Simulation summary

Zr2Ti19Al39 (Pmmm, no. 47) by r2SCAN -> volume 16.0 A^3/atom
Ir2CuB (010) (Cmcm, no. 63) by r2SCAN -> vacuum work function 4.52 eV
Fe7Co2 (10-16) (P-3m1, no. 164) by r2SCAN -> surface formation energy 2.79 J m-2
stibnite-type BiSbSe3 by r2SCAN+D4 -> ρ_calc 6.66 g cm⁻³, energy relative to competing phases 6 meV/atom
Cu2ThTi2O7 (100) (Cmcm, no. 63) by r2SCAN -> IP 5.32 eV
Mg7Ge9O24 (P2, no. 3) by an optimally tuned hybrid (PBE-based) -> tuned percentage of short-range HF exchange 29.3 %, WF spread Ω for the orbital used to tune the hybrid 6.39 Å²
LiNb6N3S6 (P-31m, no. 162) by r2SCAN -> net magnetic moment μ 0.00 μB/atom
BaSn2TeSe2 (P-3m1) by r2SCAN -> electronic part of the relative permittivity at the r²SCAN level 13.17
IrMoO4 (P2/c, no. 13) by r2SCAN+U -> net magnetic moment μ 0.17 μB/atom
Na4CuAgBi2 (C2/m) by HSE06 -> theoretical VBM–CBM gap 0.84 eV
CoIr2 (P-6m2, no. 187) by r2SCAN -> net magnetic moment μ 0.00 μB/atom
Al2TeO6 (P321, no. 150) by r2SCAN -> ΔE_f -2.31 eV atom⁻¹
NaDyPd6O8 (Pm-3) by r2SCAN -> volume 11.9 A^3/atom
C4N4S3 (100) (Pbcn, no. 60) by r2SCAN+rVV10 -> surface formation energy 0.14 J m-2
gallium mononitride (GaN) (Pm-3n, no. 223), (110) facet, slab: large by the study of adsorption in HSE06 (starting from r2SCAN's structures) -> ΔE_H* (HSE06) -0.65 eV
Hf2VCrC3 (Cm, no. 8), neutral vacant C site, C-rich by r2SCAN -> E_f 2.16 eV
strontium oxyorthosilicate (Sr3SiO5) (I4/mcm, no. 140) by DD-RSH-CAM with spin-orbit coupling -> theoretical VBM–CBM gap 7.26 eV
o'-phosphorus(V) oxide (Pnma, no. 62) by r2SCAN -> ρ_calc 2.87 g cm⁻³, energy relative to competing phases -250 meV/atom, cohesive energy 5.11 eV atom⁻¹ [experiment: density 2.89 g/cm³ (O′ (orthorhombic)); P4O10 (phase not stated): cohesive energy 1612.8 kcal/mol, or 4.9956 eV per atom (crystalline, atomization enthalpy at 298 K, thermochemical enthalpies)]
Rb5Ce2GdS8 (Cm) by r2SCAN+rVV10 -> ΔE_f -1.88 eV atom⁻¹
BST 50/50 (BaSrTi2O6) (I4mm, no. 107) by HSE06 -> theoretical VBM–CBM gap 3.34 eV [experiment: Ba0.5Sr0.5TiO3 (alloy, Pm-3m): optical gap 3.05 eV (film, spin-coated at 5500 rpm on Si(100), annealed 850 C, reflectance Tauc plot)]
boron monoselenide (BSe) (Cmc21, no. 36), (001) facet by r2SCAN+rVV10 -> surface formation energy 0.14 J m-2
NaAlSi2C3 (P42/mmc), (101) surface by r2SCAN -> surface formation energy 1.00 J m-2
SrGe (Pnma) by r2SCAN -> net magnetic moment μ 0.00 μB/atom
η2-CuAl (51-1) by RPBE -> surface formation energy 1.12 J m-2
BaAg2SiS4 (I-42m, no. 121) by r2SCAN+rVV10 -> net magnetic moment μ 0.00 μB/atom
AgZn3GaS5 (P1), Li on Zn's site by r2SCAN, against HSE06's band edges -> energy separation between the deepest defect level and the nearest band edge 0.36 eV, acceptor ionization energy ΔE_A from the valence band edge 0.36 eV
Hf26Ru27Cu (Pm-3m), no spin by r2SCAN -> ρ_calc 13.68 g cm⁻³, cohesive energy 7.11 eV atom⁻¹, electronic DOS g(E_F) 0.206 per eV per atom
Pb2CdZnBr8 (I-4, no. 82) by r2SCAN+U, scaled to measurement -> Mn²⁺ emission energy (r2SCAN+U) 2.35 eV
Mg8Hg23BeS32 (P-42m) by HSEsol -> net magnetic moment μ 0.00 μB/atom
LaPdSe (10-12) (P63/mmc, no. 194) by PBEsol -> surface formation energy 0.77 J m-2
CuBe2AlTe4 (I-4, no. 82) by r2SCAN+rVV10 -> ρ_calc 5.20 g cm⁻³, energy relative to competing phases 10 meV/atom, cohesive energy 3.61 eV atom⁻¹
Ta2SiC (P63/mmc, no. 194) by HSE06 -> theoretical VBM–CBM gap 0.00 eV